First-principles data

MoNb2Ta3 in Cmmm
functional: LDA
remark: doubtful: it includes the strain energy of another functional's geometry
formation energy referenced to the Cmmm phases of Nb5Mo and Ta5Mo: -17.93 meV/atom